Computed values

Compound & Symmetry & System & Functional & Result \\
\hline
Ru$_4$Sb$_3$AsS$_4$ & P1, no. 1 & - & PET-OMAD-S (machine-learned potential) & transverse acoustic velocity v$_T$ in polycrystalline form 3.356 km/s; Debye temperature (elastic) 426.2 K \\
CoNi$_3$ (110) surface & P4/mmm, no. 123 & film thickness 6.9 Å & PET-OMat-S (machine-learned potential) & E$_{surf}$ 2.49 J/m^2 \\